DFT results

Task: estimate the LDA result for the (10-10) surface of La3AgAl3Ge2 in P-62m (12.6 Å film) (remark: doubtful: it includes the strain energy of another functional's geometry).
Answer: specific surface energy 1.10 J/m^2

Task: estimate the SevenNet-l3i5 (machine-learned potential) result for tetragonal CoNiPt2 in P4/mmm.
Answer: average volume per atom 13.3 Å³/atom

Task: estimate the r2SCAN result for germanium replacing silicon in rhombohedral In2O6SiZn in R-3 (1 in every 4 substituted).
Answer: a-axis length 5.293 Å, lattice parameter c 13.08 Å, average distance from the impurity site to the 6 nearest atoms 1.891 Å and relative change in mean atomic volume 1.702 %

Q: What does optPBE-vdW give for a (001) film of AlSe2Y3 (thickness ≈ 13 Å, indices referred to the ordered cell, Sc substituted for the outermost Y)?
A: The E_vac − E_F is 3.50 eV.

Q: What does vdW-DF3-opt2 give for tetragonal AgAlSe2 in P42/m (remark: doubtful: it includes the strain energy of another functional's geometry)?
A: The E_form is -0.52 eV/atom.

Task: estimate the N12 result for P substituting for Se (site 1 of 5) in Cd8Se5Te3 in Pm (1 in 10) (remark: doubtful: it includes the strain energy of another functional's geometry).
Answer: ΔE_sub 1.91 eV

Q: What does LDA give for a neutral Rb-on-Ca antisite in Rb2CaCl2I2 in I4/mmm (35-atom cell)?
A: The calculated largest energy gap near the Fermi level is 3.767 eV and the calculated HOMO-LUMO energy gap ΔE_HL is 0.000 eV.

Task: estimate the PBEsol result for the (11-20) surface of trigonal CoCu2Ni3 in P3m1 (4.9 Å thick layer).
Answer: specific surface energy 2.50 J/m^2

Q: What does LDA give for rhombohedral InSb2Se in R3m?
A: The DOS near E_F (about ±0.2 eV) is 0.410 states/eV per atom and the mean magnitude of the group velocity on the Fermi surface is 6.015 10⁵ m/s.

Q: What does r2SCAN give for the (10-10) surface of hexagonal MoPd5 in P-62m (8.3 Å thick layer)?
A: The DOS near E_F (about ±0.2 eV) is 0.975 states/eV per atom.

Q: What does HSE06 give for the (100) surface of RbGdTe4 in P4/nbm (6.8 Å film)?
A: The largest local magnetic moment (spin contribution) is 6.907 Bohr magnetons.

Task: estimate the r2SCAN result for the (10-10) surface of La6ZnBi2 in P-62m (22.4 Å film).
Answer: mean NN distance 3.225 Å, vertical distance between the film's topmost and bottommost nuclei 20.83 Å and shortest interatomic distance d_min 3.040 Å